crystal  space group  system  functional  remark  result
Ni$_{9}$PtMn$_{2}$  Cmmm, no. 65  -  PBEsol  -  density of states within about 0.4 eV of the Fermi level 1.343 states/eV per atom; spin polarisation near the Fermi level -12.92 %; largest spin moment on one atom 3.129 μB
Al$_{4}$Ni$_{2}$PtRu  P4mm, no. 99  (110) surface, 8.5 Å thick film  r2SCAN+rVV10  -  work function 4.93 eV
Ti2VGe2  P4/mbm  -  MS0  -  density of states within about 0.4 eV of the Fermi level 0.608 states/eV per atom
Ga$_{2}$NiSc  Cmcm, no. 63  (001) surface, 9.6 Å thick film  r2SCAN  -  density of states within about 0.2 eV of the Fermi level 0.568 states/eV per atom
GaPd$_{2}$RhSc$_{4}$  R$\bar{3}$m, no. 166  (10$\bar{1}$0) surface, 5.3 Å thick film  MACE-MPA-0 (machine-learned potential)  -  surface energy 1.26 J/m2
Nb4Cr4Sn  Imm2  -  r2SCAN  -  volume 15.4 Å³/atom
W$_{5}$NbTa$_{2}$  I4/mmm, no. 139  (100) surface, 11.3 Å thick film  rev-vdW-DF2  doubtful: it includes the strain energy of another functional's geometry  surface energy 3.35 J/m2
CaSr$_{2}$BaSb$_{2}$O  I4mm, no. 107  (100) surface, 4.9 Å thick film  PBEsol  -  ionization potential 2.58 eV
Y$_{2}$TeSe  P6$_{3}$/mmc, no. 194  -  OFR2  -  density of states within about 0.4 eV of the Fermi level 0.384 states/eV per atom
BaIn4Sb2  C2/m  neutral Sb interstitial, 28-atom cell  r2SCAN  -  density of states within about 0.4 eV of the Fermi level 0.327 states/eV per atom
RhIrLaAs$_{2}$  Cmme, no. 67  point defect P$_{As}$ (4-fold site), site fraction 1/12  r2SCAN  -  lattice constant a 6.153 Å; lattice constant b 6.155 Å; lattice constant c 9.831 Å; mean distance from the doped site to its 4 nearest neighbours 2.376 Å; change in volume per atom -0.686 %
Ni$_{3}$Sr$_{2}$  Cmce, no. 64  (110) surface, 6.7 Å thick film  r2SCAN  -  surface energy 0.97 J/m2
CoTa$_{8}$  I4/mmm, no. 139  (110) surface, 13.5 Å thick film  HISS  -  work function 5.08 eV
ZnCo$_{2}$Y$_{2}$  Immm, no. 71  (100) surface, 6.1 Å thick film  PBEsol  -  calculated band gap 0.00 eV
PtNi2Ag3O6  C2/m  neutral Ag vacancy (site 1 of 2), 36-atom cell, from the pure elements  r2SCAN  -  formation energy 0.74 eV
Al$_{3}$ZnY$_{4}$  P4/mmm, no. 123  (110) surface, 5.0 Å thick film  HSEsol  -  calculated band gap 0.00 eV